DFT results

| compound | space group | system | theory | remark | surface energy per unit area [J/m²] |
|---|---|---|---|---|---|
| tetragonal Mg2ScZn (100) surface | I4/mmm, no. 139 | 11.3 Å thin film | DFT-LDA | doubtful: it includes the strain energy of another functional's geometry | 1.21 |
| monoclinic Sc2In2GaN5 (100) surface | C2/m, no. 12 | 18.4 Å thin film | GGA-PBEsol | - | 2.63 |
| tetragonal BaLa3 (110) surface | P4/mmm, no. 123 | 13.1 Å thin film | vdW-DF-cx | doubtful: it includes the strain energy of another functional's geometry | 0.90 |
| tetragonal ordered MgS0.2Te0.8 (100) surface | I-4m2, no. 119 | 6.7 Å thin film | optB86b-vdW | doubtful: it includes the strain energy of another functional's geometry | 0.51 |
| orthorhombic ordered Hg0.6Zn0.4Te (100) surface | Imm2, no. 44 | 6.7 Å thin film | GGA-PBEsol | - | 0.25 |
| tetragonal V6Ga2C (101) surface | I4/mmm, no. 139 | 4.4 Å thin film | r²SCAN | - | 2.29 |
| tetragonal Ti3CN2 (100) surface | P4/nmm, no. 129 | 4.5 Å thin film | GGA-PBEsol | - | 3.46 |
| monoclinic CaZnAs (100) surface | C2/m, no. 12 | 9.8 Å thin film | SG4 | doubtful: it includes the strain energy of another functional's geometry | 0.96 |
| trigonal CaAg2Se2 (11-20) surface | P-3m1, no. 164 | 4.3 Å thin film | mBEEF | doubtful: it includes the strain energy of another functional's geometry | 0.39 |
| hexagonal Sc3Ru3Ge2Si (10-10) surface | P-62m, no. 189 | 17.9 Å thin film | GGA-PBEsol | - | 2.15 |
| AlAs (110) surface | - | 6.0 Å thin film | SCAN | doubtful: it includes the strain energy of another functional's geometry | 0.93 |
| InSb-IV | Cmcm | (110) surface, 8.7 Å film | GGA-PBEsol | doubtful: the cells may differ in a second way, such as a distortion that only some of them made, so their differences needn't come from the stated change | 0.58 |
| RuFe2Al3 | P4/mmm | (110) surface, 8.2 Å film | GGA-PBEsol | - | 2.25 |
| rhombohedral TaVMoC2 (11-20) surface | R3m, no. 160 | 6.0 Å thin film | N12 | doubtful: it includes the strain energy of another functional's geometry | 3.36 |
| trigonal GaSiO3 (11-20) surface | P-31m, no. 162 | 7.0 Å thin film | HSE | - | 1.18 |
| hexagonal CaY3 (10-10) surface | P63/mmc, no. 194 | 12.6 Å thin film | SevenNet-l3i5 (machine-learned potential) | - | 0.38 |
| tetragonal AcZnAsO (100) surface | P4/nmm, no. 129 | 8.3 Å thin film | rSCAN | doubtful: it includes the strain energy of another functional's geometry | 0.86 |
| tetragonal MnPt4Ni5 (101) surface | P4/m, no. 83 | 9.2 Å thin film | SevenNet-l3i5 (machine-learned potential) | - | 2.24 |
| cubic Cs2OsCl6 (111) surface | Fm-3m, no. 225 | 11.7 Å thin film | PBEsol+SOC | doubtful: it includes the strain energy of another functional's geometry | 0.08 |
| Rh2WO6 | P42/mnm | (001) surface, 18.0 Å film | rMS-RPBEl | doubtful: it includes the strain energy of another functional's geometry | 1.26 |
| tetragonal Mg2HgZn2Se5 (100) surface | I-4m2, no. 119 | 4.1 Å thin film | r²SCAN+SOC | doubtful: it includes the strain energy of another functional's geometry | 0.34 |
| W3Mo | I4/mmm | (100) surface, 11.1 Å film | HSE12s | doubtful: it includes the strain energy of another functional's geometry | 3.76 |
| SrCaCu2As2 | P-3m1 | (11-20) surface, 4.2 Å film | r²SCAN | - | 0.98 |
| tetragonal Ca5AuZn4 (110) surface | P4/mmm, no. 123 | 10.2 Å thin film | PET-MAD-S 1.6 (machine-learned potential) | - | 0.73 |